Simulation summary

crystal & space group & method & result \\
\hline
AgTa₂F₁₂ & P1̄, #2 & r2SCAN+rVV10 & 1L electron affinity 8.11 eV; net magnetisation M of the isolated layer 1 μB per formula unit; monolayer thickness excluding van der Waals radii 7.76 angstrom; repeat distance per layer in the bulk 8.51 angstrom; minimum interatomic separation between neighbouring layers 2.80 angstrom \\
ScTaS₄ & C2/m, #12 & r2SCAN+rVV10 & 1L electron affinity 5.98 eV; monolayer thickness excluding van der Waals radii 2.86 angstrom; layer strain upon isolation from the bulk 0.0 %; repeat distance per layer in the bulk 5.79 angstrom; minimum interatomic separation between neighbouring layers 3.55 angstrom \\
BiAs₂ & C2/m, #12 & r2SCAN+rVV10 & 1L electron affinity 3.70 eV; monolayer thickness excluding van der Waals radii 3.77 angstrom; repeat distance per layer in the bulk 5.62 angstrom; minimum interatomic separation between neighbouring layers 3.41 angstrom \\
Ba(NH₃)₂Br₂ & R3̄m, #166 & r2SCAN+rVV10 & 1L electron affinity 0.89 eV; monolayer thickness excluding van der Waals radii 6.50 angstrom; layer strain upon isolation from the bulk -2.7 %; repeat distance per layer in the bulk 5.98 angstrom; minimum interatomic separation between neighbouring layers 2.34 angstrom \\
TiSnS₄ & P2/m, #10 & r2SCAN+rVV10 & 1L electron affinity 6.36 eV; monolayer thickness excluding van der Waals radii 2.88 angstrom; layer strain upon isolation from the bulk 0.0 %; repeat distance per layer in the bulk 5.83 angstrom; minimum interatomic separation between neighbouring layers 3.61 angstrom \\
RhTeI & C2/m, #12 & r2SCAN+rVV10 & 1L electron affinity 4.16 eV; monolayer thickness excluding van der Waals radii 3.15 angstrom; repeat distance per layer in the bulk 6.22 angstrom; minimum interatomic separation between neighbouring layers 3.92 angstrom \\
HgAs₂ & C2/m, #12 & r2SCAN+rVV10 & 1L electron affinity 4.63 eV; monolayer thickness excluding van der Waals radii 2.60 angstrom; repeat distance per layer in the bulk 3.46 angstrom; minimum interatomic separation between neighbouring layers 3.25 angstrom \\
TaOBr2 & C2/m & r2SCAN+rVV10 & 1L electron affinity 4.47 eV; monolayer thickness excluding van der Waals radii 4.23 angstrom; repeat distance per layer in the bulk 6.77 angstrom; minimum interatomic separation between neighbouring layers 3.70 angstrom \\
TaMoS₄ & Cm, #8 & r2SCAN+rVV10 & 1L electron affinity 6.00 eV; monolayer thickness excluding van der Waals radii 3.12 angstrom; layer strain upon isolation from the bulk 0.0 %; repeat distance per layer in the bulk 6.09 angstrom; minimum interatomic separation between neighbouring layers 3.51 angstrom \\
NiPd3Te8 & C2/m & r2SCAN+rVV10 & 1L electron affinity 4.55 eV; monolayer thickness excluding van der Waals radii 2.85 angstrom; layer strain upon isolation from the bulk -2.2 %; repeat distance per layer in the bulk 5.18 angstrom; minimum interatomic separation between neighbouring layers 3.34 angstrom \\
C4H4ILiO5 & P21/c & r2SCAN+rVV10 & 1L electron affinity 3.78 eV; monolayer thickness excluding van der Waals radii 5.10 angstrom; repeat distance per layer in the bulk 6.97 angstrom; minimum interatomic separation between neighbouring layers 2.23 angstrom \\
GaIrS₃ & P2₁/m, #11 & r2SCAN+rVV10 & 1L electron affinity 4.44 eV; monolayer thickness excluding van der Waals radii 6.44 angstrom; repeat distance per layer in the bulk 9.13 angstrom; minimum interatomic separation between neighbouring layers 3.56 angstrom \\
Sb4(P2Se6)3 & P21/c & r2SCAN+rVV10 & 1L electron affinity 3.94 eV; monolayer thickness excluding van der Waals radii 11.14 angstrom; repeat distance per layer in the bulk 10.48 angstrom; minimum interatomic separation between neighbouring layers 3.43 angstrom \\
NpSe2Br2 & C2/m & r2SCAN+rVV10 & 1L electron affinity 5.25 eV; monolayer thickness excluding van der Waals radii 4.30 angstrom; repeat distance per layer in the bulk 6.51 angstrom; minimum interatomic separation between neighbouring layers 3.53 angstrom \\
LiMnI₃ & C2/m, #12 & r2SCAN+U+rVV10 & 1L electron affinity 2.96 eV; monolayer thickness excluding van der Waals radii 9.90 angstrom; layer strain upon isolation from the bulk 0.0 %; repeat distance per layer in the bulk 11.68 angstrom; minimum interatomic separation between neighbouring layers 4.23 angstrom \\
Li₂SeBr₆ & P3̄1m, #162 & r2SCAN+rVV10 & 1L electron affinity 4.70 eV; monolayer thickness excluding van der Waals radii 3.00 angstrom; layer strain upon isolation from the bulk 0.3 %; repeat distance per layer in the bulk 6.27 angstrom; minimum interatomic separation between neighbouring layers 3.89 angstrom \\
Li₂Mg(SeO₃)₂ & P3̄, #147 & r2SCAN+rVV10 & 1L electron affinity 0.71 eV; monolayer thickness excluding van der Waals radii 3.93 angstrom; layer strain upon isolation from the bulk -0.2 %; repeat distance per layer in the bulk 6.22 angstrom; minimum interatomic separation between neighbouring layers 3.45 angstrom \\
CoGeTe₃ & R3̄, #148 & r2SCAN+rVV10 & 1L electron affinity 4.40 eV; monolayer thickness excluding van der Waals radii 3.13 angstrom; layer strain upon isolation from the bulk -0.3 %; repeat distance per layer in the bulk 6.66 angstrom; minimum interatomic separation between neighbouring layers 4.11 angstrom \\
GdSbBr₆ & C2, #5 & r2SCAN+rVV10 & 1L electron affinity 4.14 eV; net magnetisation M of the isolated layer 7 μB per formula unit; monolayer thickness excluding van der Waals radii 3.21 angstrom; repeat distance per layer in the bulk 6.33 angstrom; minimum interatomic separation between neighbouring layers 3.90 angstrom \\
In₂HfF₆ & P3̄m1, #164 & r2SCAN+rVV10 & 1L electron affinity 1.88 eV; monolayer thickness excluding van der Waals radii 5.44 angstrom; layer strain upon isolation from the bulk -5.4 %; repeat distance per layer in the bulk 4.86 angstrom; minimum interatomic separation between neighbouring layers 3.07 angstrom \\
CmSeI & Pmmn, #59 & r2SCAN+rVV10 & 1L electron affinity 4.05 eV; monolayer thickness excluding van der Waals radii 6.83 angstrom; repeat distance per layer in the bulk 8.86 angstrom; minimum interatomic separation between neighbouring layers 4.17 angstrom \\
GaTe & R3m & r2SCAN+rVV10 & 1L electron affinity 3.69 eV; monolayer thickness excluding van der Waals radii 4.95 angstrom; layer strain upon isolation from the bulk -0.2 %; repeat distance per layer in the bulk 8.46 angstrom; minimum interatomic separation between neighbouring layers 4.23 angstrom \\
CaSb₂F₁₂ & P1̄, #2 & r2SCAN+rVV10 & 1L electron affinity 5.07 eV; monolayer thickness excluding van der Waals radii 7.53 angstrom; repeat distance per layer in the bulk 8.22 angstrom; minimum interatomic separation between neighbouring layers 2.80 angstrom \\
TlSb₃F₁₈ & P3̄, #147 & r2SCAN+rVV10 & 1L electron affinity 7.66 eV; monolayer thickness excluding van der Waals radii 7.06 angstrom; layer strain upon isolation from the bulk -0.6 %; repeat distance per layer in the bulk 8.49 angstrom; minimum interatomic separation between neighbouring layers 2.81 angstrom \\
Bi2GeSe4 & R-3m & r2SCAN+rVV10 & 1L electron affinity 4.83 eV; monolayer thickness excluding van der Waals radii 10.26 angstrom; layer strain upon isolation from the bulk -0.3 %; repeat distance per layer in the bulk 13.04 angstrom; minimum interatomic separation between neighbouring layers 3.67 angstrom \\
IrBrCl2 & C2/m & r2SCAN+rVV10 & 1L electron affinity 4.00 eV; monolayer thickness excluding van der Waals radii 2.78 angstrom; repeat distance per layer in the bulk 5.74 angstrom; minimum interatomic separation between neighbouring layers 3.62 angstrom \\
C₁₂H₁₂O₆P₂Pb & C2/c, #15 & r2SCAN+rVV10 & 1L electron affinity 1.17 eV; monolayer thickness excluding van der Waals radii 15.02 angstrom; repeat distance per layer in the bulk 15.33 angstrom; minimum interatomic separation between neighbouring layers 2.31 angstrom \\
CrGeS3 & P21/m & r2SCAN+rVV10 & 1L electron affinity 5.42 eV; monolayer thickness excluding van der Waals radii 5.74 angstrom; layer strain upon isolation from the bulk 0.0 %; repeat distance per layer in the bulk 8.70 angstrom; minimum interatomic separation between neighbouring layers 3.68 angstrom \\
UB₂O₆ (uranyl metaborate) & C2/c, #15 & r2SCAN+rVV10 & 1L electron affinity 5.34 eV; monolayer thickness excluding van der Waals radii 3.52 angstrom; layer strain upon isolation from the bulk 0.9 %; repeat distance per layer in the bulk 4.29 angstrom; minimum interatomic separation between neighbouring layers 2.61 angstrom \\
SiSb₂ & Pbam, #55 & r2SCAN+rVV10 & 1L electron affinity 3.65 eV; monolayer thickness excluding van der Waals radii 6.63 angstrom; repeat distance per layer in the bulk 8.03 angstrom; minimum interatomic separation between neighbouring layers 3.54 angstrom \\
ZrSeS & Pmn2₁, #31 & r2SCAN+rVV10 & 1L electron affinity 5.31 eV; monolayer thickness excluding van der Waals radii 3.22 angstrom; layer strain upon isolation from the bulk 0.0 %; repeat distance per layer in the bulk 6.16 angstrom; minimum interatomic separation between neighbouring layers 3.69 angstrom \\
ordered W₀.₅Mo₀.₅Se₂ & Cmm2, #35 & r2SCAN+rVV10 & 1L electron affinity 3.87 eV; monolayer thickness excluding van der Waals radii 3.32 angstrom; repeat distance per layer in the bulk 6.66 angstrom; minimum interatomic separation between neighbouring layers 3.73 angstrom \\